Simulation summary

the vapor-phase conversion of ScBr3 and SiCl4 into ScBr2Cl and SiBrCl3 by exchange of ligands was studied in transition-state theory with Eckart tunneling on CCSD(T)//ωB97X-D3(BJ) (remark: not checked against measurements; its basis overbinds saddles with such heavy atoms, so the barrier is probably too low), where its log10 of the rate constant in cm³ molecule⁻¹ s⁻¹ (100 °C, high-pressure limit) equals -21.1, its log10 of the rate constant in cm³ molecule⁻¹ s⁻¹ (200 °C, high-pressure limit) equals -19.8, its log10 of the rate constant in cm³ molecule⁻¹ s⁻¹ (300 °C, high-pressure limit) equals -18.9 and its log10 of the rate constant in cm³ molecule⁻¹ s⁻¹ (400 °C, high-pressure limit) equals -18.2.
Within transition-state theory with Eckart tunneling on r2SCAN-D4//ωB97X-D3(BJ), the gas-phase conversion of VCl4 to V(OOH)Cl3 via protonolysis by H2O2 with release of HCl (remark: the same calculation in ωB97M-V missed its lab check on rates) is found to have a log10 of the rate constant in cm³ molecule⁻¹ s⁻¹ (100 °C, high-pressure limit) of -14.7, a log10 of the rate constant in cm³ molecule⁻¹ s⁻¹ (200 °C, high-pressure limit) of -14.6, a log10 of the rate constant in cm³ molecule⁻¹ s⁻¹ (300 °C, high-pressure limit) of -14.4 and a log10 of the rate constant in cm³ molecule⁻¹ s⁻¹ (400 °C, high-pressure limit) of -14.3.
Within transition-state theory with Eckart tunneling on ωB97M-V//ωB97X-D3(BJ), the gas-phase protolysis SiH3N(CH3)2 + (CH3)3CNH2 → SiH3NHC(CH3)3 + HN(CH3)2 (remark: this method missed its lab check on rates) is found to have a log10 of the rate constant in cm³ molecule⁻¹ s⁻¹ (100 °C, high-pressure limit) of -30.3, a log10 of the rate constant in cm³ molecule⁻¹ s⁻¹ (200 °C, high-pressure limit) of -27.4, a log10 of the rate constant in cm³ molecule⁻¹ s⁻¹ (300 °C, high-pressure limit) of -25.4 and a log10 of the rate constant in cm³ molecule⁻¹ s⁻¹ (400 °C, high-pressure limit) of -24.0.
Within transition-state theory with Eckart tunneling on r2SCAN-D4//ωB97X-D3(BJ), the gas-phase ligand exchange Ni(Me-amd)2 + SiH2Cl2 → Ni(Me-amd)Cl + SiH2ClN(C(CH3)(NCH3))(CH3) (Me-amd: N,N'-dimethylacetamidinate) (remark: not checked against measurements; spin-contaminated; part of the path wasn't followed, so the barrier may be higher; needs a change of spin, so may be far slower; overstated, as the saddle lies below the reactants) is found to have a log10 of the rate constant in cm³ molecule⁻¹ s⁻¹ (100 °C, singlet path, high-pressure limit) of -14.4, a log10 of the rate constant in cm³ molecule⁻¹ s⁻¹ (200 °C, singlet path, high-pressure limit) of -14.6, a log10 of the rate constant in cm³ molecule⁻¹ s⁻¹ (300 °C, singlet path, high-pressure limit) of -14.7 and a log10 of the rate constant in cm³ molecule⁻¹ s⁻¹ (400 °C, singlet path, high-pressure limit) of -14.7.
the gas-phase ligand exchange GeH2Cl2 + AlH3 → GeH3Cl + AlH2Cl was studied in transition-state theory with Eckart tunneling on CCSD(T)//ωB97X-D3(BJ) (remark: not checked against measurements; overstated, as the saddle lies below the reactants; its basis overbinds saddles with such heavy atoms, so the barrier is probably too low), where its log10 of the rate constant in cm³ molecule⁻¹ s⁻¹ (100 °C, high-pressure limit) equals -12.8, its log10 of the rate constant in cm³ molecule⁻¹ s⁻¹ (200 °C, high-pressure limit) equals -12.9, its log10 of the rate constant in cm³ molecule⁻¹ s⁻¹ (300 °C, high-pressure limit) equals -12.9 and its log10 of the rate constant in cm³ molecule⁻¹ s⁻¹ (400 °C, high-pressure limit) equals -12.9.
Within transition-state theory with Eckart tunneling on ωB97M-V//ωB97X-D3(BJ), the gas-phase conversion of SiBr2Cl2 to SiBrCl3 via protonolysis by HCl with release of HBr (remark: this method missed its lab check on rates) is found to have a log10 of the rate constant in cm³ molecule⁻¹ s⁻¹ (100 °C, high-pressure limit) of -36.6, a log10 of the rate constant in cm³ molecule⁻¹ s⁻¹ (200 °C, high-pressure limit) of -31.6, a log10 of the rate constant in cm³ molecule⁻¹ s⁻¹ (300 °C, high-pressure limit) of -28.4 and a log10 of the rate constant in cm³ molecule⁻¹ s⁻¹ (400 °C, high-pressure limit) of -26.0.
the oxidative addition Ru(PF3)4(g) + HCl(g) → RuHCl(PF3)4(g) was studied in transition-state theory with Eckart tunneling on ωB97M-V//ωB97X-D3(BJ) (remark: this method missed its lab check on rates; overstated, as the saddle lies below the reactants; may be far slower at low pressure), where its log10 of the rate constant in cm³ molecule⁻¹ s⁻¹ (100 °C, high-pressure limit) equals -9.4, its log10 of the rate constant in cm³ molecule⁻¹ s⁻¹ (200 °C, high-pressure limit) equals -9.4, its log10 of the rate constant in cm³ molecule⁻¹ s⁻¹ (300 °C, high-pressure limit) equals -9.7 and its log10 of the rate constant in cm³ molecule⁻¹ s⁻¹ (400 °C, high-pressure limit) equals -10.1.
the gas-phase conversion of SiHCl3 to SiHCl2OCH2CH3 via protonolysis by CH3CH2OH with release of HCl was studied in transition-state theory with Eckart tunneling on CCSD(T)//ωB97X-D3(BJ) (remark: the same calculation in ωB97M-V missed its lab check on rates; part of the path wasn't followed, so the barrier may be higher), where its log10 of the rate constant in cm³ molecule⁻¹ s⁻¹ (100 °C, high-pressure limit) equals -22.2, its log10 of the rate constant in cm³ molecule⁻¹ s⁻¹ (200 °C, high-pressure limit) equals -20.7, its log10 of the rate constant in cm³ molecule⁻¹ s⁻¹ (300 °C, high-pressure limit) equals -19.7 and its log10 of the rate constant in cm³ molecule⁻¹ s⁻¹ (400 °C, high-pressure limit) equals -19.0.